Simulation summary

* SiO2 (amorphous, OH surface density 4.1/nm²), etch step (*O)SiF3 + Cl2(g) → *OCl + SiClF3(g) (Cl2 breaking the last Si-O back bond; once the site has reacted with 1 HF), scission of the 1.59 Å bond at the Si with starting bonds Si-F 1.56, 1.57, 1.58 Å and Si-O 1.59 Å, in-plane cell area 1.45 nm²: HSE06-D3(BJ)//r2SCAN+rVV10 (remark: one patch of a glass that a learned potential made; one site of one small amorphous model; the surface is metastable, as it has a lower form) slab LUMO energy vs. vacuum after reaction, with any gas-phase product removed -2.57 eV